Calculated properties

When the reaction O-B(NMe2)2* + H2O → O-B(NMe2)(OH)* + HNMe2 (co-reactant's ligand exchange; following O-H* + B(NMe2)3 → O-B(NMe2)2* + HNMe2; the grafted B is bonded to one O of the surface) on α-cristobalite SiO2(101) with 4.9 single silanols per nm² (1.63 nm² cell) is calculated with transition-state theory on HSE06-D3(BJ)//r2SCAN+rVV10 with a CCSD(T) cluster correction (remark: r2SCAN+rVV10 missed its lab check on barriers; a lower path may exist), the log10(r/s⁻¹) per free site from the gas at 1 Torr and 100 °C is -2.8, the log10(r/s⁻¹) per free site from the gas at 1 Torr and 200 °C is -1.8, the log10(r/s⁻¹) per free site from the gas at 1 Torr and 300 °C is -1.2, the log10(r/s⁻¹) per free site from the gas at 1 Torr and 400 °C is -0.8, the log10 k for the surface reaction of the adsorbed reactant (k in s⁻¹, 100 °C) is -0.7 and the log10 k for the surface reaction of the adsorbed reactant (k in s⁻¹, 200 °C) is 2.1. We ran transition-state theory on HSE06-D3(BJ)//r2SCAN+rVV10 on the etch step (*Ge)2(*GeH)GeBr + HCl(g) → (*Ge)2GeBrCl + *GeH2 (HCl breaking the Ge-Ge dimer bond) on H-terminated Ge(100)-(2×1) (one H per dimer atom) (lateral cell size: 1.28 nm²) (remark: r2SCAN+rVV10 missed its lab check on barriers; a lower path may exist) and found that its log10(r/s⁻¹) for barrier crossing per vacant site from the gas at 1 Torr and 25 °C is -18.9, its log10(r/s⁻¹) for barrier crossing per vacant site from the gas at 1 Torr and 250 °C is -9.4, its log10(r/s⁻¹) for barrier crossing per vacant site from the gas at 1 Torr and 600 °C is -4.3, its log₁₀ of the surface reaction rate constant k (s⁻¹) from the adsorbed state at 25 °C is -13.9, its log₁₀ of the surface reaction rate constant k (s⁻¹) from the adsorbed state at 250 °C is -2.7 and its log₁₀ of the surface reaction rate constant k (s⁻¹) from the adsorbed state at 600 °C is 3.3. When the reaction Si3H8(g) → Si3H7* + H* (dissociative adsorption; Si3H7 goes to the Si rest atom and H to the Si adatom) at an adatom and the nearest rest atom (bare Si and bare Si) on unpassivated Si(111)-2×2 surface with silicon adatoms (1.54 nm² simulation cell) is calculated with transition-state theory on rev-vdW-DF2//r2SCAN+rVV10 (remark: r2SCAN+rVV10 missed its lab check on barriers; a lower path may exist), the log10(rate/s⁻¹) per free site from the gas at 1 Torr, 400 °C is -0.5, the log10(rate/s⁻¹) per free site from the gas at 1 Torr, 600 °C is -0.2, the log10(rate/s⁻¹) per free site from the gas at 1 Torr, 800 °C is 0.0, the log10(rate/s⁻¹) per free site from the gas at 1 Torr, 1000 °C is 0.2, the log10 k (s⁻¹) for barrier crossing from the adsorbed state, 400 °C is 7.5 and the log10 k (s⁻¹) for barrier crossing from the adsorbed state, 600 °C is 8.5. When the reaction HCl(g) → Cl* + H* (dissociative adsorption) at the two atoms of one dimer (bare As and bare As) on clean AlAs(001) c(4×4)β (dimer at the middle position of its block, surface cell of 1.28 nm²) is calculated with transition-state theory on HSE06-D3(BJ)//r2SCAN+rVV10 (remark: r2SCAN+rVV10 missed its lab check on barriers), the log10(r/s⁻¹) per free site from the gas at 1 Torr and 400 °C is -2.2, the log10(r/s⁻¹) per free site from the gas at 1 Torr and 550 °C is -1.2, the log10(r/s⁻¹) per free site from the gas at 1 Torr and 700 °C is -0.5, the log10 k for the surface reaction of the adsorbed reactant (k in s⁻¹, 400 °C) is 4.9 and the log10 k for the surface reaction of the adsorbed reactant (k in s⁻¹, 550 °C) is 6.1. When the reaction O-H* + Si2Cl6 → O-Si(SiCl3)Cl2* + HCl (first ligand exchange; SiCl3 = trichlorosilyl) on wurtzite-phase ZnO(10-10) carrying 3.0 terminal OH/nm², 3.0 bridging OH/nm² and 3.0 H2O/nm² (1.34 nm² simulation cell) is calculated with transition-state theory on ωB97M-V//r2SCAN+rVV10 (remark: r2SCAN+rVV10 missed its lab check on barriers; a barrierless path may exist; a lower path may exist), the log10(rate/s⁻¹) per free site from the gas at 1 Torr, 200 °C is 3.5, the log10(rate/s⁻¹) per free site from the gas at 1 Torr, 300 °C is 2.9 and the log10(rate/s⁻¹) per free site from the gas at 1 Torr, 400 °C is 2.6. When the etch step CF4(g) → CF3 (on 1 Al and 1 O) + F (on 1 Al) (CF4 breaking its C-F bond) on pristine amorphous Al2O3 (lateral cell size: 1.11 nm²) is calculated with transition-state theory on r2SCAN+rVV10 (remark: not checked against measurements; one patch of a glass that a learned potential made), the log10(r/s⁻¹) for barrier crossing per vacant site from the gas at 1 Torr and 25 °C is -17.4, the log10(r/s⁻¹) for barrier crossing per vacant site from the gas at 1 Torr and 250 °C is -9.1, the log10(r/s⁻¹) for barrier crossing per vacant site from the gas at 1 Torr and 600 °C is -4.4, the log₁₀ of the surface reaction rate constant k (s⁻¹) from the adsorbed state at 25 °C is -11.9, the log₁₀ of the surface reaction rate constant k (s⁻¹) from the adsorbed state at 250 °C is -1.6 and the log₁₀ of the surface reaction rate constant k (s⁻¹) from the adsorbed state at 600 °C is 3.9.